{"compound": "amorphous InGaZnO4 (a-InGaZnO4)", "system": "O atom (bonded to 1 In, 1 Ga and 2 Zn; to 1 In and 2 Zn without the defect; 3.94 Å from the defect) at interstitial H (charge -1; as a hydroxyl; nearest metals Ga at 2.5 Å, Ga at 2.5 Å, Ga at 2.8 Å, Ga at 2.9 Å and In at 3.0 Å)", "method": "r2SCAN meta-GGA", "remark": "such values missed their lab check; a learned potential made the glass; metals trap two of the electrons, and in HSE06 such forms are almost never as stable as charge +1; includes a lasting rearrangement of the glass", "quadrupole coupling C_Q of ¹⁷O [MHz]": -3.65, "field-gradient asymmetry η": 0.43}
{"compound": "a-SiO2 with a surface OH coverage of 4.1 per nm²", "system": "HfCl4 adsorbed on a full inhibitor layer of butanoic acid (bound by nPrCOOH + OH* → C4H7O2* + H2O; 3.4 per nm²), 1.45 nm² slab cell, gas phase at 10 Pa", "method": "transition-state theory on r2SCAN+rVV10", "remark": "not checked against measurements; one patch of a glass that a learned potential made; the slab has a lower form; with estimated vibrations", "log10 of the equilibrium fractional coverage by the intact molecule, ignoring reactions (250 °C)": 0.0}
{"compound": "solid Mo(C7H7O2)(allyl)(CO)2 (C7H7O2 has SMILES COC([O-])=C1C=CC=C1)", "system": "molecular solid crystallizing in C2/c, primitive cell containing 4 formula units", "method": "PBE0-D4//rev-vdW-DF2", "remark": "the same calculation in rev-vdW-DF2 missed its lab check on differences between like compounds", "static sublimation energy (no vibrations) [kJ/mol]": 106.5, "sublimation enthalpy at 298 K (estimated as the static energy minus 2RT) [kJ/mol]": 101.6, "D4 dispersion part of the static sublimation energy [kJ/mol]": 99.5}
{"compound": "clean (111) surface of bixbyite In2O3", "system": "reaction In(Me2amd)* + H(Me2amd)(g) → In(Me2amd)2* + H* (on O) (Me2amd = N,N'-dimethylacetamidinate) at a top In atom (originally bonded to 5 O), cell area 1.78 nm²", "method": "rev-vdW-DF2//r2SCAN+rVV10", "remark": "not checked against measurements; a state may be metastable", "reaction energy of the ligand's uptake [eV]": -0.13}
{"compound": "diamond cubic Si", "space_group": "Fd-3m", "system": "As on Si's site next to a vacancy of Si, charge 0, spin 1/2, about Cs symmetry, nucleus: Si with 4 Si at 2.36 Å, 5.91 Å from the atom with the most spin", "method": "HSE06 hybrid DFT", "remark": "the isotropic part lacks core polarization", "principal ²⁹Si hyperfine value (smallest in size) [MHz]": -9.48, "principal ²⁹Si hyperfine value (middle in size) [MHz]": -9.88, "principal ²⁹Si hyperfine value (largest in size) [MHz]": -15.5}
{"compound": "H interstitial near the SiO2/4H-SiC(1-100) interface", "system": "0.1 Å into the 4H-SiC from interface 1, bonded to 1 O at charge +1, bonded to 1 O at charge -1", "method": "HSE06 hybrid DFT", "remark": "one site in one model; the H stays a proton, with its electrons on the stack's own atoms; its depth differs with its charge; this method missed its lab check; includes rebonding", "vertical level above valence band of 4H-SiC (charge 0 to -1) [eV]": 3.78, "relaxation energy after the vertical transition (charge 0 to -1) [eV]": 1.45, "mass-weighted displacement ΔQ between the charge states (0/-1) [amu^½ Å]": 11.9}
{"compound": "Re on Hf's site beside a vacancy of S in free-standing monolayer 1T-HfS2", "method": "r2SCAN+rVV10 + SOC", "remark": "such values missed their lab check", "transition level above valence band (0/-1) [eV]": 1.38, "transition level below conduction band (0/-1) [eV]": 0.19, "transition level relative to the vacuum level (0/-1) [eV]": -5.26}
{"compound": "H interstitial near the amorphous HfO2/amorphous InGaZnO4 interface", "system": "on the a-InGaZnO4 side, 5.4 Å from interface 2, bonds to O: 1 at charge +1, 1 at charge -1", "method": "HISS", "remark": "one site in one model; a metastable level in HSE06; the glass itself may hold the carrier; the H stays a proton, with its electrons on the stack's own atoms; the same calculation in HSE06 missed its lab check", "transition level above valence band of amorphous InGaZnO4 (0/-1) [eV]": 3.21}
{"compound": "zinc-blende InP", "space_group": "F-43m", "system": "vacancy of In, charge 0, spin 1/2, about Cs symmetry, nucleus: P with 3 P at 2.25 Å, part of the defect, 5.2 Å from the atom with the most spin", "method": "DD-PBE0 on HSE06 geometries", "remark": "a lower, rearranged state exists; the state is in doubt; rough, as it's sensitive to the k-mesh; the isotropic part lacks core polarization", "isotropic ³¹P hyperfine coupling a [MHz]": 2.54, "axial ³¹P hyperfine coupling b (A∥ = a + 2b) [MHz]": 0.57}
{"compound": "Al(CH2CHCH2)(CH3)* dissociation into Al(CH3)* and CH2CHCH2* on the Al/Co-terminated CoAl(110) surface", "method": "harmonic transition-state theory on r2SCAN+rVV10//rev-vdW-DF2", "remark": "the same calculation in rev-vdW-DF2 missed its lab check on barriers; the slab's lower magnetic state isn't used", "log10 of the forward rate constant in s⁻¹ (200 °C)": 10.6, "log10 of the forward rate constant in s⁻¹ (300 °C)": 11.1, "log10 of the forward rate constant in s⁻¹ (400 °C)": 11.4, "log10 of the backward rate constant in s⁻¹ (300 °C, per site at unit coverages)": 8.3}
{"compound": "extra zinc atom in a bond-switched, ordinary-density glassy SiO2 model", "system": "E_F = E_g/2 above the VBM", "method": "r2SCAN meta-GGA", "remark": "not checked against measurements; the glass is a bond-switching model; no lower charge was tried", "most stable charge state [e]": 0.00}
{"compound": "the aqueous cleavage of the Si-O bond of Si(NH2)2(OH)-OSiH3 (a cluster model of silicon oxynitride) by acid hydrolysis with H3O⁺", "system": "3 further explicit waters, etchant at 1 mol/L, associative path", "method": "ωB97M-V/C-PCM//B3LYP-D4", "remark": "this method missed its lab check; the change with temperature is unreliable; probably overstates the barrier, as another protonated group would leave first", "log10 of the Eyring rate per bond in s⁻¹ (80 °C, 1 mol/L of etchant)": 2.7, "log10 of the Eyring rate per bond in s⁻¹ (160 °C, 1 mol/L of etchant)": 4.2}
{"compound": "gas-phase reaction MoF4 → MoF3 + F", "method": "optB88-vdW//PBE0-D3(BJ)", "reaction enthalpy at 298 K [kJ/mol]": 474.9}
{"compound": "gas-phase dissociation SiMe2F⁺ → SiMe2⁺ + F", "method": "ωB97M-V//ωB97X-D3(BJ)", "remark": "not checked against measurements", "dissociation energy at 0 K [eV]": 6.52}
{"compound": "a-HfO2 with a surface OH coverage of 6.7 per nm²", "system": "reaction O-H* + Hf(NMe2)4 → O-Hf(NMe2)3* + HNMe2 (Hf(NMe2)4 = tetrakis(dimethylamido)hafnium) at a full inhibitor layer of 3-hexyne (bound by hexyne + H* → C6H11*; 2.5 per nm²), less one molecule per cell,, 1.19 nm² slab cell, gas phase at 10 Pa", "method": "transition-state theory on rev-vdW-DF2//r2SCAN+rVV10", "remark": "not checked against measurements; one patch of a glass that a learned potential made; with estimated vibrations", "log10 of the net rate per site in s⁻¹, ignoring competing reactions (150 °C)": -1.7, "log10 of the net rate per site in s⁻¹, ignoring competing reactions (250 °C)": -2.8, "log10 of the net rate per site in s⁻¹, ignoring competing reactions (350 °C)": -3.4}
{"compound": "a regular Si-Si bond near the interface of SiO2 on Si0.5Ge0.5(001) strained to Si", "system": "1.6 Å into the Si0.5Ge0.5 from interface 1, total charge 0, reaction: Si-Si + H2 → Si-H + H-Si", "method": "HISS", "remark": "one path at one site in one model; the reactants have a lower arrangement; not checked against measurements", "forward barrier [eV]": 1.87, "reaction energy (final less initial state) [eV]": -0.04}
{"compound": "bare GaN (11-20) surface", "system": "reaction AlCl3(g) → AlCl2* + Cl* (dissociative adsorption; AlCl2 goes to the N atom and Cl to the Ga atom) at two bonded surface atoms (bare Ga and bare N), simulation cell of area 1.14 nm²", "method": "HSE06-D3(BJ)//r2SCAN+rVV10", "remark": "r2SCAN+rVV10 missed its lab check on barriers", "activation barrier (from the adsorbed state) [eV]": 1.62, "transition-state energy (relative to the separated reactants) [eV]": -2.07, "reverse barrier [eV]": 0.17}
{"compound": "elementary step cyclo[C(CH2CH3)(SiH3)CHCHCHCH]_ads → cyclo[C(CH2CH3)(SiH2)CHCHCHCH]_ads + H_ads at the Si-terminated CoSi2(111) surface", "method": "harmonic transition-state theory on RPBE//rev-vdW-DF2", "log10 of the backward rate constant in s⁻¹ (300 °C, per site at unit coverages)": -2.4, "log10 of the reaction probability per collision from the gas (300 °C)": -19.8}
{"compound": "adsorbate-free W (110) facet", "system": "surface W atom (bonded to 10 W, and to Sn of the adsorbate; level with the adsorbate-free surface's top heavy atom) beside reacted Sn(NMe2)4 (split into C4H12N2Sn (on W) and 2 × C2H6N (on W)), 0.88 nm⁻² coverage", "method": "RPBE ΔSCF on r2SCAN+rVV10 geometries", "remark": "its lab check passed, but had no case like this; other products may be lower", "core-level W 4f7/2 binding energy (from the Fermi level, calibrated to one measured line) [eV]": 31.05, "core-level W 4f7/2 binding-energy shift (relative to the substrate's own line) [eV]": -0.34}
{"compound": "Ta(NtBu)(NEt2)3 adsorbed on bare Co(0001)", "system": "coverage 0.68 per nm², intact", "method": "r2SCAN+rVV10", "remark": "partly dissociated, with a bond stretched by over 18%", "shortest bond from adsorbate Ta to surface Co [Å]": 2.60, "shortest bond from adsorbate N to surface Co [Å]": 1.98, "largest change in Ta-N bond length on adsorption [Å]": 0.407, "largest change in C-N bond length on adsorption [Å]": 0.026, "largest change in C-H bond length on adsorption [Å]": 0.016}
{"compound": "freestanding (0001)-oriented film of wurtzite AlN (P63mc, 3 cation layers thick)", "system": "2×2 lateral supercell (A = 33 Å²), F⁻ anions added on the positive polar face and H⁺ cations on the negative one, 3 per face", "method": "r2SCAN on r2SCAN+rVV10 geometries", "remark": "not checked against measurements; rough, as the bare film leaves this phase", "energy change from the bare film (per pair of charges put on the faces, taking up HF, negative if favorable) [eV]": -2.781}
{"compound": "amorphous indium-zinc oxide (1:3 In:Zn)", "system": "Zn atom (bonded to 4 O; to 5 O without the defect; 2.74 Å from the defect) at interstitial H (charge -1; as H on metal; nearest metals Zn at 1.7 Å, Zn at 1.8 Å, In at 2.7 Å, Zn at 2.7 Å and Zn at 2.9 Å)", "method": "r2SCAN meta-GGA", "remark": "such values missed their lab check; a learned potential made the glass; usually not the lowest form at this charge; the sign means little, as η is near 1", "quadrupole coupling C_Q of ⁶⁷Zn [MHz]": 26.2, "field-gradient asymmetry η": 0.91}
{"compound": "β-silicon nitride", "system": "Hf dopant on a Si site next to a Si antisite on the N site, charge +3, Cs symmetry, local vibrational mode: the highest of 3 found about its light atoms, mainly a stretch of N-Si", "method": "r2SCAN meta-GGA", "remark": "further local modes may be missing; may lie within the host's longitudinal optical band", "share of the mode's kinetic energy (on an N 1.66 Å from the defect's Si)": 0.67, "share of the mode's kinetic energy (on the defect's Si)": 0.12}
{"compound": "near-interface V_O in a HfO2/SiO2/Si(001) heterostructure", "system": "2.1 Å into the amorphous SiO2 from interface 2, the first interface of SiO2 with HfO2, at a site bonded to 2 Si", "method": "HSE06 hybrid DFT", "remark": "one site in one model; one charge is only metastable; includes a wider rearrangement of the stack; not converged with the cell's size; this method missed its lab check", "transition level above valence band of Si (+1/0) [eV]": -0.54, "transition level below conduction band of Si (+1/0) [eV]": 1.67, "transition level above valence band of amorphous SiO2 (+1/0) [eV]": 3.11, "transition level below conduction band of amorphous SiO2 (+1/0) [eV]": 4.36, "transition level above valence band of amorphous HfO2 (+1/0) [eV]": 2.65, "transition level below conduction band of amorphous HfO2 (+1/0) [eV]": 2.90}